CoNi5 (No. 65), Au on the Ni site (site 2 of 3), 1 of 30 replaced / GAM (remark: doubtful: it includes the strain energy of another functional's geometry) / substitution energy 0.89 eV
Ag14GaSn (No. 38), neutral Ag monovacancy (site 1 of 7), 32 atoms per supercell, pure elements as reference / r2SCAN+SOC (remark: doubtful: it includes the strain energy of another functional's geometry) / formation energy 0.95 eV
NbW4Mo5 (No. 123), neutral Nb monovacancy, 40-atom simulation cell / r2SCAN meta-GGA / mean outward shift of the defect site's first shell of neighbours -0.022 Å / largest shift of a host atom 0.031 Å
Ag2Al (No. 129), (100) slab, t_film = 5.7 Å / r2SCAN+SOC / calculated band gap 0.00 eV